Computed values

compound & symmetry & method & cell volume per atom [Å^3/atom] \\
\hline
InHfS2 & R-3m & DFT-r2SCAN & 24.0 \\
Br2 La2 Te1 & R$\bar{3}$m & vdW-DF3-opt2 & 33.7 \\